Task: estimate the transition-state theory on PBE0-D3(BJ) result for the gas-phase reaction Hf(iBu)(NMe2)3 → HfH(NMe2)3 + Me2C=CH2 (remark: not checked against measurements).
Answer: log10 of the high-pressure-limit unimolecular rate constant k∞ in s⁻¹ at 200 °C -1.6, log10 of the high-pressure-limit unimolecular rate constant k∞ in s⁻¹ at 300 °C 1.0 and log10 of the high-pressure-limit unimolecular rate constant k∞ in s⁻¹ at 400 °C 2.8

Task: estimate the r2SCAN on r2SCAN+rVV10 geometries result for an S atom (bonded to C, and to Rh of the surface) of intact adsorbed COS on bare Rh(111) (coverage 1.01 per nm²) (remark: at best metastable, as a reacted form is lower).
Answer: ground-state QTAIM charge of S 0.47 e, S Bader charge (core-hole state, incl. hole charge) 0.15 e and gain in QTAIM electron population of the adsorbate due to the core hole (exaggerates the charge transfer) 0.73

Task: estimate the r2SCAN+rVV10 on r2SCAN geometries result for an interstitial La in 42% H a-SiC:H (charge state 0, ground-state site in each structural model, averaged over models) (remark: not checked against measurements; the glass is a bond-switching model; charge or spin leaves the guest in some cells; the glass settled further in some cells).
Answer: solution energy with respect to elemental bulk La 0.50 eV and solution energy relative to an isolated La atom -3.72 eV

Q: What does r2SCAN-D4//PBE0-D3(BJ) give for the gas-phase reaction ZrCl3(NHtBu) → ZrCl3(NH2) + Me2C=CH2 (remark: not checked against measurements)?
A: The ΔH‡ (298 K), one step is 236.8 kJ/mol.

Task: estimate the rev-vdW-DF2 result for an adlayer of RhCp on Si-terminated MnP-type RhSi(011) (axes b < a < c) (1.58 nm² cell) (remark: not checked against measurements; the surface itself rearranges; a forced packing, past saturation).
Answer: mean energy of formation per adsorbate from Rh(s), CH₄(g) and H₂(g) at 5.1 per nm² 5.67 eV

Q: What does RPBE//rev-vdW-DF2 give for CFCOH adsorbed on Cu(111) (remark: the same calculation in rev-vdW-DF2 missed its lab check on binding energies)?
A: The harmonic-oscillator adsorption free energy at 10 Pa, 200 °C is -0.45 eV, the harmonic-oscillator adsorption free energy at 10 Pa, 300 °C is -0.17 eV and the harmonic-oscillator adsorption free energy at 10 Pa, 400 °C is 0.11 eV.

Q: What does PBEsol + Boltzmann transport with a constant mean free path give for Ba₂MgIr₄Ge₄ [Cmcm] (r²SCAN meta-GGA geometry, axes labelled c, a, b from longest to shortest) (remark: the same calculation in r2SCAN missed its lab check; so anisotropic that a polycrystal's value can lie far from the mean)?
A: The apparent carrier concentration from the magnitude of the mean Hall coefficient at 295 K is 0.748 ×10²² cm⁻³ and the Hall mobility per nanometre of carrier mean free path (T = 295 K) is 2.47 cm2/V·s.

Task: estimate the transition-state theory on ωB97M-V//r2SCAN+rVV10 result for the reaction O-H* + SnCl4 → O-SnCl3* + HCl on SiOCH, modeled as methylated amorphous SiO₂ with 2.8 Si-CH₃ and 1.4 OH per nm² (in-plane cell area 1.45 nm², pressure of the gas 10 Pa) (remark: r2SCAN+rVV10 missed its lab check on sticking probabilities; one patch of a glass that a learned potential made; the slab may have a lower form).
Answer: Arrhenius E_a of the reaction from the adsorbed state at 250 °C 0.82 eV, log10 of the surface reaction rate constant relative to the adsorbed state, k in s⁻¹, T = 250 °C 4.6, decadic logarithm of the reverse reaction rate constant, k in s⁻¹, at 250 °C 8.0 and log10 γ (γ = reaction probability per collision) at 250 °C -7.4

Task: estimate the DFT (LDA) result for Ce-doped monoclinic ZrO₂ (P21/c) with 6.25% of cation sites substituted (0 GPa, Zr₃₀Ce₂O₆₄ quasirandom supercell, single configuration) (remark: not checked against measurements).
Answer: theoretical energy gap (counting any defect levels) 2.27 eV

Task: estimate the ωB97M-V/C-PCM//B3LYP-D4 result for the Ge(GeH₃)(OH)₂-GeH₃ + F⁻ reaction in water (Ge-Ge cleavage, Ge cluster model) (3 additional explicit water molecules, 1 M etchant, direct pathway without adduct formation) (remark: this method missed its lab check; the change with temperature is unreliable; ωB97M-V's barriers for Ge and SiGe are far above those from measured etch rates).
Answer: log10 k (Eyring, per bond, k in s⁻¹, 80 °C, 1 M etchant) -3.5

Q: What does ωB97M-V//r2SCAN+rVV10 give for the ligand transfer F* + Hacac → acac* + HF, which hands acac to a top Al atom (originally bonded to 3 O and 3 F) on F-terminated α-Al₂O₃(0001) (15.3 F/nm²) (1.37 nm² surface cell) (remark: not checked against measurements; a surface atom is also pulled from its site)?
A: The final-state energy before desorption, relative to the separated reactants is 1.45 eV.

Q: What does ωB97M-V//ωB97X-D3(BJ) give for gaseous PtBr (name: platinum monobromide) (remark: not checked against measurements)?
A: The adiabatic ionisation energy is 9.34 eV.

Q: What does DFT (r2SCAN) give for S at the Cu(111)/TaN(0001) coincidence interface with Ta-terminated WC-type TaN (Γ = 1/0.66 atoms/nm², 4:3 interface supercell, twisted by 30°, TaN lattice strained -0.6% and -0.6%) (remark: not checked against measurements; an idealized interface, with no sites tried inside the TaN; the host has moments that may be an artifact; the conductor would break within itself first)?
A: The ΔE_seg (free surface) for a solute moving from a bulk Cu substitutional site onto the TaN fracture surface, negative if bound is -4.69 eV.

Task: estimate the r2SCAN+rVV10 result for a top In atom (originally bonded to 5 O) carrying 1 OCH3 (the surface has 1 H on its O atoms) on bare bixbyite In₂O₃(111) surface (1.78 nm² surface cell) (remark: a state may be metastable).
Answer: net Bader charge on the In atom 1.95 e, total Bader charge on the ligands -0.69 e, In atom outward displacement 0.15 Å, shortest bond distance from the In atom to the surface 2.14 Å and CN of In to the surface (remaining bonds, excluding ligands) 5

Q: What does PBEsol on rescaled r2SCAN geometries give for bromine trapped by the aluminum vacancy in CuAl₂ [I4/mcm] (Br coordinated by 6 Al and 4 Cu, vacancy formation energy included, Br from HBr releasing H₂, removed Al referenced to elemental Al) (remark: not checked against measurements)?
A: The heat of solution without zero-point correction is 2.22 eV and the zero-point-corrected dissolution energy (zero-point term from r²SCAN) is 2.21 eV.

Task: estimate the CCSD(T)//ωB97X-D3(BJ) result for the loss of F⁻ from PtOF on gas-phase electron attachment to leave neutral PtO (remark: not checked against measurements; a ground state's spin is unsure).
Answer: thermochemical threshold at 0 K 0.42 eV